First-principles data

r2SCAN run on KNa₂GaO₃ (space group Pnma) finished: rms displacement of K along the a axis at 298 K = 0.092 Å, r.m.s. amplitude of vibration of potassium parallel to the b axis at 298 K = 0.141 Å, rms vibrational amplitude of potassium in the c direction at 298 K = 0.166 Å, rms displacement of Na along the a axis at 298 K = 0.143 Å, r.m.s. amplitude of vibration of sodium parallel to the b axis at 298 K = 0.115 Å, rms vibrational amplitude of sodium in the c direction at 298 K = 0.099 Å
r2SCAN+rVV10 run on K8Bi2Se (space group Immm) finished: rms displacement of K along the a axis at 298 K = 0.202 Å, r.m.s. amplitude of vibration of potassium parallel to the b axis at 298 K = 0.213 Å, rms vibrational amplitude of potassium in the c direction at 298 K = 0.212 Å, rms displacement of Bi along the a axis at 298 K = 0.130 Å, r.m.s. amplitude of vibration of bismuth parallel to the b axis at 298 K = 0.154 Å, rms vibrational amplitude of bismuth in the c direction at 298 K = 0.151 Å
r2SCAN+U run on β-cobalt sulfate finished: rms displacement of Co along the a axis at 298 K = 0.090 Å, r.m.s. amplitude of vibration of cobalt parallel to the b axis at 298 K = 0.079 Å, rms vibrational amplitude of cobalt in the c direction at 298 K = 0.096 Å, rms displacement of S along the a axis at 298 K = 0.067 Å, r.m.s. amplitude of vibration of sulfur parallel to the b axis at 298 K = 0.076 Å, rms vibrational amplitude of sulfur in the c direction at 298 K = 0.070 Å
r2SCAN+U run on manganese aluminate (space group Imma) finished: rms displacement of Mn along the a axis at 298 K = 0.070 Å, r.m.s. amplitude of vibration of manganese parallel to the b axis at 298 K = 0.066 Å, rms vibrational amplitude of manganese in the c direction at 298 K = 0.068 Å, rms displacement of Al along the a axis at 298 K = 0.064 Å, r.m.s. amplitude of vibration of aluminum parallel to the b axis at 298 K = 0.059 Å, rms vibrational amplitude of aluminum in the c direction at 298 K = 0.057 Å
r2SCAN run on BaLa2PdO5 (space group P4/mbm) finished: rms vibrational amplitude of barium in the c direction at 298 K = 0.101 Å, u_rms of Ba perpendicular to c at 298 K = 0.103 Å, rms vibrational amplitude of lanthanum in the c direction at 298 K = 0.075 Å, u_rms of La perpendicular to c at 298 K = 0.068 Å, rms vibrational amplitude of palladium in the c direction at 298 K = 0.057 Å, u_rms of Pd perpendicular to c at 298 K = 0.068 Å
r2SCAN+U run on MgMnB₂O₅ (space group P1̄) finished: rms displacement of B along the a axis at 298 K = 0.081 Å, r.m.s. amplitude of vibration of boron parallel to the b axis at 298 K = 0.070 Å, rms vibrational amplitude of boron in the c direction at 298 K = 0.072 Å, rms displacement of O along the a axis at 298 K = 0.099 Å, r.m.s. amplitude of vibration of oxygen parallel to the b axis at 298 K = 0.081 Å, rms vibrational amplitude of oxygen in the c direction at 298 K = 0.080 Å
r2SCAN run on TaCrP (space group Pnma) finished: rms displacement of Ta along the a axis at 298 K = 0.054 Å, r.m.s. amplitude of vibration of tantalum parallel to the b axis at 298 K = 0.057 Å, rms vibrational amplitude of tantalum in the c direction at 298 K = 0.054 Å, rms displacement of Cr along the a axis at 298 K = 0.054 Å, r.m.s. amplitude of vibration of chromium parallel to the b axis at 298 K = 0.056 Å, rms vibrational amplitude of chromium in the c direction at 298 K = 0.053 Å
r2SCAN run on K₂MoO₂(P₂O₇) (space group C2/c) finished: rms displacement of P along the a axis at 298 K = 0.102 Å, r.m.s. amplitude of vibration of phosphorus parallel to the b axis at 298 K = 0.119 Å, rms vibrational amplitude of phosphorus in the c direction at 298 K = 0.094 Å, rms displacement of O along the a axis at 298 K = 0.129 Å, r.m.s. amplitude of vibration of oxygen parallel to the b axis at 298 K = 0.141 Å, rms vibrational amplitude of oxygen in the c direction at 298 K = 0.129 Å
r2SCAN run on olivine-type NaTmGeO₄ finished: rms displacement of Na along the a axis at 298 K = 0.119 Å, r.m.s. amplitude of vibration of sodium parallel to the b axis at 298 K = 0.106 Å, rms vibrational amplitude of sodium in the c direction at 298 K = 0.098 Å, rms displacement of Tm along the a axis at 298 K = 0.064 Å, r.m.s. amplitude of vibration of thulium parallel to the b axis at 298 K = 0.068 Å, rms vibrational amplitude of thulium in the c direction at 298 K = 0.068 Å
r2SCAN+U run on NiCoP4O12 (space group C2/c) finished: rms displacement of P along the a axis at 298 K = 0.074 Å, r.m.s. amplitude of vibration of phosphorus parallel to the b axis at 298 K = 0.071 Å, rms vibrational amplitude of phosphorus in the c direction at 298 K = 0.078 Å, rms displacement of O along the a axis at 298 K = 0.100 Å, r.m.s. amplitude of vibration of oxygen parallel to the b axis at 298 K = 0.105 Å, rms vibrational amplitude of oxygen in the c direction at 298 K = 0.101 Å
r2SCAN run on Rb2Ni3S4 (space group Fmmm) finished: rms displacement of Rb along the a axis at 298 K = 0.138 Å, r.m.s. amplitude of vibration of rubidium parallel to the b axis at 298 K = 0.146 Å, rms vibrational amplitude of rubidium in the c direction at 298 K = 0.159 Å, rms displacement of Ni along the a axis at 298 K = 0.103 Å, r.m.s. amplitude of vibration of nickel parallel to the b axis at 298 K = 0.103 Å, rms vibrational amplitude of nickel in the c direction at 298 K = 0.128 Å
r2SCAN+U run on MgNi₂F₆ (space group P3̄1m) finished: rms vibrational amplitude of magnesium in the c direction at 298 K = 0.074 Å, u_rms of Mg perpendicular to c at 298 K = 0.077 Å, rms vibrational amplitude of nickel in the c direction at 298 K = 0.081 Å, u_rms of Ni perpendicular to c at 298 K = 0.070 Å, rms vibrational amplitude of fluorine in the c direction at 298 K = 0.093 Å, u_rms of F perpendicular to c at 298 K = 0.088 Å